Calculated properties

* gallium nitride, S(N)–V(Ga) pair, charge +1, spin 3/2, about C3v symmetry, nucleus: Ga with 4 N at 1.93 to 1.94 Å, 1.93 Å from the atom with the most spin, mean of 6 alike: PBEsol on HSE06 geometries (remark: the ground state is unsure) quadrupole coupling eQVzz/h of ⁶⁹Ga 8.58 MHz, net spin on the atom (in its Voronoi cell) -0.002 electrons
* amorphous Ga-Zn oxide (Ga:Zn = 5:1), Ga atom (with a share of the trapped electrons; neighbours O at 1.93, 1.95 and 1.97 Å; nearest metal Zn at 2.60 Å; 1.29 Å from the defect) at an O vacancy (charge 0; the missing O was bonded to 2 Ga and 1 Zn; nearest metals Ga at 1.3 Å, Zn at 1.8 Å, Ga at 2.4 Å, Ga at 2.9 Å and Zn at 3.5 Å): LAK ΔSCF on r²SCAN geometries (remark: not checked against measurements; a learned potential made the glass) core-level Ga 2p binding-energy shift (relative to its element's mean in the defect-free film) -0.69 eV
* monoclinic ZrO2 (P21/c), Al on Zr's site next to N on O's site, charge +1, spin 1/2, on the O site with 3 Zr at a mean 2.09 Å, about C1 symmetry, nucleus: Zr with 7 O at 2.01 to 2.36 Å, 3.28 Å from the atom with the most spin: hybrid DFT (HSE06) (remark: this charge is never the stable one; the isotropic part is numerically unsure by about 3 MHz; the isotropic part lacks core polarization) isotropic ⁹¹Zr hyperfine coupling a -9.24 MHz
* alpha-alumina (R-3c), La(Al) defect, net spin 1 μB at charge +1 and 0 μB at charge 0: HISS (remark: this method missed its lab check) transition level above valence band (+1/0) 1.21 eV, transition level below conduction band (+1/0) 8.24 eV
* bond scission in MoI4* yielding MoI3* + I* on Si-terminated Mo3Si(110) after adsorption of an additional 8.9 Si atoms nm⁻², 1.35 nm² cell: harmonic transition-state theory on optB88-vdW//rev-vdW-DF2 (remark: the same calculation in rev-vdW-DF2 missed its lab check on clean surfaces' barriers; may be too fast, as any rise to the separated fragments isn't counted) log10 of the forward rate constant in s⁻¹ (200 °C) 11.2, log10 of the forward rate constant in s⁻¹ (300 °C) 11.4, log10 of the forward rate constant in s⁻¹ (400 °C) 11.5, log10 of the reaction probability per collision from the gas (300 °C) 0.0
* single Sn atom adsorbed on Mg(0001): r²SCAN+rVV10 distance to the nearest Mg atom (at the easiest hop's saddle) 2.85 Å, height above the clean surface's outermost atom (at the easiest hop's saddle) 2.09 Å, magnitude of its Hirshfeld spin moment (at the easiest hop's saddle) 0.00 μB
* silicon, Au(Si)–Li(i) pair, charge 0, spin 1, about C3v symmetry, nucleus: Si with 4 Si at 2.36 Å, 5.95 Å from the atom with the most spin, mean of 6 alike: r²SCAN on HSE06 geometries (remark: the ground state is unsure) net spin on the atom (in its Voronoi cell) 0.033 electrons
* wurtzite Zn0.67Mg0.33O containing 4.17 at.% strontium relative to total cations, stress-free, one quasi-random Zn30Mg16Sr2O48 cell, lowest unconstrained path found for polarization reversal in 48 formula units: HSE06 on r²SCAN+rVV10 geometries calculated band gap (at the transition state) 3.39 eV
* bare Mo(110) slab, C atom (bonded to 3 H and N) of intact adsorbed HNEtMe, coverage 0.89 per nm²: r²SCAN on r²SCAN+rVV10 geometries Bader charge of C (ground state) 0.31 e, Bader charge of C (with the core hole, counting its charge) -0.82 e, adsorbate's gain of Bader electrons with the core hole (which overstates the charge transfer) 0.40
* Al(acac)Cl adsorbed on Al-terminated NiAl(100), acac: acetylacetonate: r²SCAN+rVV10//rev-vdW-DF2 (remark: the same calculation in rev-vdW-DF2 missed its lab check) formation energy (against Al(s), CH4(g), H2O(g), HCl(g) and H2(g)) -0.34 eV
* non-crystalline In–Ga–Zn oxide with [In]:[Ga]:[Zn] = 1:4:1, O atom (neighbours Ga at 1.84 Å (which has 5 O), Ga at 2.09 Å (6 O), In at 2.20 Å (5 O), Ga at 2.25 Å (4 O); 2.43 Å from the defect) at an O vacancy (charge 0; the missing O was bonded to 3 Ga; nearest metals Ga at 1.5 Å, Ga at 1.7 Å, Ga at 2.3 Å, Ga at 3.1 Å and Zn at 3.1 Å), 1 eV broadening, energy scale calibrated to ZnO's measured peak: r²SCAN with half a core hole (remark: such values missed their lab check; a learned potential made the glass) onset of the O K-edge absorption (where the cross-section reaches 0.25 Mb) 531.63 eV, centroid of the O K-edge absorption (over 528 to 548 eV) 538.96 eV, peak energy of the O K-edge absorption (1st of 3 peaks) 533.6 eV, peak energy of the O K-edge absorption (2nd of 3 peaks) 535.3 eV, peak energy of the O K-edge absorption (3rd of 3 peaks) 539.9 eV
* clean C54-TiSi2(001), C atom (bonded to 2 F, and to 2 Si and 2 Ti of the surface) of intact adsorbed CF2, coverage 0.64 per nm²: RPBE ΔSCF on r²SCAN+rVV10 geometries (remark: its lab check passed, but had no case like this; the thin slab distorts; the surface is metastable, as it has a lower form; at best metastable, as a reacted form is lower) core-level C 1s binding energy (from the Fermi level, calibrated to one measured line) 287.06 eV
* pristine (001) facet of monoclinic-phase WO3, ordered monolayer of the carboxylic acid C12H25NO2 (R-COOH → RCOO* + H*, R = 11-aminoundecyl, H* on a surface anion), 3.69 molecules per nm², 2 per cell: rev-vdW-DF2 (remark: this kind of calculation missed its lab check; such changes were mostly too negative; protons moved, so the layer isn't quite the equation's product) change in work function on coating (the step in the vacuum level, with no band bending) -1.82 eV
* a free-standing (0001) film of 6 cation layers cut from wurtzite (P63mc) ZnO, bare: r²SCAN+rVV10 (remark: not checked against measurements; the relaxation didn't fully converge; unsure, as the film's gap is nearly or fully closed in r2SCAN+rVV10; it may have no barrier to the lower form; only metastable) vacuum level at the polarization's positive face minus that at its negative face -3.80 eV
* bilayer of α-In2Se3-type In2Te3 (fourfold side down) on α-In2Se3-type In2Te3 (fourfold side up) sliding from AcBbA BaAcB to AcBbA CbBaC stacking, sites lettered from the bottom, anions in capitals: rev-vdW-DF2 (remark: not checked against measurements; rough, as the fitted sliding curve is poor; sensitive to the choice of valence shells; a change to the β form may be easier than sliding) sliding barrier (out of AcBbA CbBaC stacking) 35.41 meV per unit cell, sliding barrier per area (out of AcBbA CbBaC stacking) 2.164 meV/Å², sliding barrier (out of AcBbA BaAcB stacking) 19.53 meV per unit cell
* SiMe3(NMe2) adsorbed on fluorinated rutile SnO2(110), with 4.7 terminal F and 4.7 bridging F per nm², coverage 0.78 per nm², intact: rev-vdW-DF2//r²SCAN+rVV10 (remark: not checked against measurements; the gap nearly closes, so it's sensitive to the cell and method; depends on the slab's thickness; at best metastable, as a reacted form is lower in r2SCAN+rVV10) adsorption energy (negative if bound) -1.52 eV
* (0001)-oriented β-Si3N4 with 6.0 NH2 and 6.0 NH surface species per nm², band of the C-H stretch of CH2 bonded to C and N (the higher in wavenumber of 2 such; one mode per cell) at the reacting site before the step N-Hf(NH2)(NEtMe)2* + NH3 → N-Hf(NH2)2(NEtMe)* + HNEtMe (earlier: Hf(NEtMe)4 binds at N-H and loses NEtMe as HNEtMe, then NH3 replaces the grafted group's NEtMe with NH2, releasing HNEtMe), 1.5 nm² cell: DFT (PBEsol) mean length of the stretching bonds 1.107 Å
* reaction Ni(CH2CHCH2)(Cp)* → Ni(cyclo[CCHCHCHCH])(CH2CHCH2)* + H* on Ni/Si-terminated NiSi(111) precovered with 5.2 Cl per nm², 1.16 nm² cell: RPBE//rev-vdW-DF2 (remark: the layer rearranges into a higher form than its reference, and a lower one may exist; the search may have missed a lower arrangement of the layer; it binds differently on the clean surface) energy of the transition state less that on the clean surface, both relative to the gas 1.31 eV
* isolated slab with 6 metal-atom layers built from bulk P42/nmc ZrO2 in the (101) orientation, indexed on a 3.6 × 3.6 × 5.2 Å cell, bare, doped with 1 Si for Zr per 45 Å² cell, dopants in the middle layers: r²SCAN+rVV10 (remark: not checked against measurements) mean change on doping in the bond vectors of cation layer 1 (counted from the surface, mean of both faces) 0.12 Å, mean change on doping in the bond vectors of cation layer 2 (counted from the surface, mean of both faces) 0.15 Å, mean change on doping in the bond vectors of cation layer 3 (counted from the surface, mean of both faces) 0.26 Å
* a 2-atom Sb cluster on Cu(100), lowest form found, unreacted with the surface: RPBE (remark: the same calculation in r2SCAN+rVV10 missed its lab check) binding energy per atom against isolated adatoms (positive if bound) 0.07 eV, energy to detach one atom as an isolated adatom 0.15 eV, binding energy per atom against free atoms (positive if bound) 3.09 eV
* non-crystalline In–Ga–Zn oxide with [In]:[Ga]:[Zn] = 4:2:3, Zn atom (bonded to 4 O; to 5 O without the defect; 2.33 Å from the defect) at an O vacancy with one H 3.7 Å away (charge -1; as H on metal; the missing O was bonded to 1 In, 1 Ga and 2 Zn; the metals nearest to the vacant site are Zn at 1.6 Å, In at 2.0 Å, In at 2.2 Å, Zn at 2.3 Å and Ga at 3.0 Å): HSE06 on r²SCAN geometries (remark: such values missed their lab check; a learned potential made the glass; it may ionize in a larger cell; metals trap two of the electrons, and in HSE06 such forms are almost never as stable as charge +1) quadrupole coupling C_Q of ⁶⁷Zn 16.1 MHz
* gaseous HfCp2Cl2, name: dichlorobis(cyclopentadienyl)hafnium: G0W0@ωB97X-D3(BJ)//ωB97X-D3(BJ) (remark: not checked against measurements) binding energy of occupied level 7 (counted from the highest, with levels of like energy grouped) 13.5 eV, binding energy of occupied level 8 (counted from the highest, with levels of like energy grouped) 13.6 eV, binding energy of occupied level 9 (counted from the highest, with levels of like energy grouped) 14.2 eV, binding energy of occupied level 10 (counted from the highest, with levels of like energy grouped) 14.5 eV, binding energy of occupied level 11 (counted from the highest, with levels of like energy grouped) 18.0 eV, binding energy of occupied level 12 (counted from the highest, with levels of like energy grouped) 18.5 eV
* a Ga dangling bond (backed by three N) with added F near the interface of Si3N4 on the polar faces of Al0.25Ga0.75N, 0.6 Å into the Al0.25Ga0.75N from interface 1, the metal face, (0001), of Al0.25Ga0.75N against Si3N4: hybrid DFT (HSE06) (remark: one site in one model; the passivant also bonds to other atoms) net spin moment (charge state +1) 1 μB, length of the F atom's shortest bond, to Si (charge state +1) 1.748 Å, intrinsic atomic orbital (IAO) charge of the F atom (charge state +1) -0.48 e, largest Hirshfeld spin of one atom, on N (charge state +1) 0.45 μB
* gaseous S(NHMe)(NEtMe), name: (ethylmethylamido)(methylamido)sulfur: G0W0@ωB97X-D3(BJ)//ωB97X-D3(BJ) binding energy of occupied level 7 (counted from the highest, with levels of like energy grouped) 14.0 eV, binding energy of occupied level 8 (counted from the highest, with levels of like energy grouped) 15.0 eV, binding energy of occupied level 9 (counted from the highest, with levels of like energy grouped) 15.4 eV, binding energy of occupied level 10 (counted from the highest, with levels of like energy grouped) 15.8 eV, binding energy of occupied level 11 (counted from the highest, with levels of like energy grouped) 16.2 eV, binding energy of occupied level 12 (counted from the highest, with levels of like energy grouped) 17.1 eV
* monoclinic hafnium oxide, W(Hf)–V(O) pair, charge 0, spin 1, on the O site with 4 Hf at a mean 2.20 Å, about C1 symmetry, nucleus: Hf with 7 O at 2.04 to 2.25 Å, 3.4 Å from the atom with the most spin: r²SCAN on HSE06 geometries (remark: hardly checked against measurements for such a metal; the isotropic part lacks core polarization) isotropic ¹⁷⁷Hf hyperfine coupling a 11.3 MHz, axial ¹⁷⁷Hf hyperfine coupling b (A∥ = a + 2b) 0.27 MHz
* non-crystalline In–Ga–Zn oxide with [In]:[Ga]:[Zn] = 10:1:1, In atom (bonded to 6 O at 2.10 to 2.37 Å), defect-free, quenched sample 6: HSE06 on r²SCAN geometries (remark: such values missed their lab check, which had only other elements; a learned potential made the glass) quadrupole coupling C_Q of ¹¹⁵In -194 MHz
* α-quartz SiO2 (P3221), N on O's site next to interstitial H, net spin 1 μB at charge -1 and 0 μB at charge -2, in a metastable form at charge -2: HISS (remark: one charge is never the lowest (negative U); the pair isn't bound at some charges; one vibration describes it poorly; such values missed their lab check) Huang Rhys factor (charge -1, from the geometry of charge -2) 24, effective phonon energy (charge -1, along the -1/-2 configuration coordinate) 104 meV, effective phonon energy (charge -2, along the -1/-2 configuration coordinate) 51 meV, emission width at 0 K (hole capture at charge -2) 0.58 eV
* intermediate of the Sn(OH)3-OSn(OH)3 + H3PO4 reaction (SnO2 cluster model, Sn–O cleavage, in water), 4 further explicit waters, etchant at 1 mol/L, a path on which the metal first binds the new group; at this point: with the bond whole and a new group other than water on the metal: B3LYP-D4/C-PCM Sn-O distance (bond to the leaving group) 2.138 Å
* ordered Hf0.5Zr0.5O2 (Pc), La(Hf)–Mg(Hf) pair, polar orthorhombic phase, Hf and Zr in alternate (001) planes, charge 0, spin 1/2, about C1 symmetry, nucleus: La with 8 O at 2.20 to 2.98 Å, part of the defect, 4.46 Å from the atom with the most spin: PBEsol on HSE06 geometries (remark: a lower, rearranged state exists; the isotropic part lacks core polarization) isotropic ¹³⁹La hyperfine coupling a 0.39 MHz, axial ¹³⁹La hyperfine coupling b (A∥ = a + 2b) 1.10 MHz
* outward B diffusion at the Al-terminated (110) facet of γ-TiAl, indices of the four-atom cell, 1.5 B atoms/nm², from its most stable site 2.15 to 5 Å deep to that up to 2.15 Å deep: RPBE on rescaled rev-vdW-DF2 geometries (remark: not checked against measurements; a whole plane shifted sideways, so it may depend on the slab's size) overall barrier (without zero-point energy) 1.97 eV
* MgO (Fm-3m), Ni on Mg's site, charge +1, spin 1/2, about D4h symmetry, nucleus: Mg with 6 O at 2.07 to 2.31 Å, 4.25 Å from the atom with the most spin, mean of 4 alike: hybrid DFT (HSE06) quadrupole coupling eQVzz/h of ²⁵Mg 6.89 MHz, field-gradient asymmetry η 0.01, net spin on the atom (in its Voronoi cell) 0.001 electrons
* ZrF4-then-Si3H8 thermal ALD process for ZrSi2 on Si-terminated ZrSi2(021) (axes c < a < b), doses: 10 Pa for 2 s then 100 Pa for 10 s, with 5 s purges: a mean-field microkinetic model on r²SCAN+rVV10//rev-vdW-DF2 (worse than guessing on published processes) (remark: this model missed its lab check; some by-products' volatility is assumed; self-limited growth) net Si growth per cycle (400 °C) 1.9 atoms/nm², net Zr growth per cycle (400 °C) 0.93 atoms/nm²